| Crystal | Symmetry | System | Functional | Remark | Result |
|---|---|---|---|---|---|
| MnNiSi | P6_3/mmc | under 3 GPa pressure | HISS | - | calculated band gap 0.00 eV |
| C3Cl3BrN2S3 | P21/m | - | HSE06+D3(BJ) | doubtful | hole mass (harmonic mean over directions) 4.691 m_e |
| C14H10 | P21 | at 3 GPa | MACE-MPA-0+D3(BJ) (machine-learned potential) | doubtful: it relaxed to a cell whose proportions differ from the given one's by over 8% | lowest optical phonon at the zone centre (negative if imaginary) 58.24 cm⁻¹ |
| BaGe2 | P-3m1 | lattice fixed to that of BaSi2 | SG4 | - | density of states within about 0.2 eV of the Fermi level 0.184 states/eV per atom; mean Fermi velocity 5.430 10⁵ m/s |
| KScSeTe | R3m | - | PBEsol | - | hole mass (harmonic mean over directions) 0.300 m_e |
| Pd2NiSi4 | C2/m | +0.8% uniaxial strain along [100] | LDA | - | density of states within about 0.2 eV of the Fermi level 0.340 states/eV per atom |
| C15Bi2O15W3 | P-1 | under 1 GPa pressure | rVV10 | doubtful: the cell isn't fully relaxed; without LO-TO splitting | top optical phonon 2048 cm⁻¹ |
| MgMnCoPt | F-43m | lattice fixed to that of MgMnRhPt | HSE06 | - | elastic constant C44 70.15 GPa; largest spin moment on one atom 4.261 μB; Poisson's ratio (Hill average) 0.326; longitudinal speed of sound in a polycrystal 4.234 km/s; transverse speed of sound in a polycrystal 2.152 km/s; elastic Debye temperature 291.9 K |
| YNaPb2S4 | P2/m | - | SCAN+rVV10 | - | calculated smallest direct gap 1.588 eV |
| WMo6 | C2/m | -0.8% biaxial strain in the (001) plane | PET-OMat-S (machine-learned potential) | - | volume 15.7 Å³ per atom |
| C2H6Mg | P2_1/c | - | GW (G0W0@HSE06) | - | calculated band gap 4.92 eV |
| Al5Ga3N8 | C222 | -0.75% uniaxial strain along [100] | mBJ | doubtful | hole mass (harmonic mean over directions) 0.628 m_e |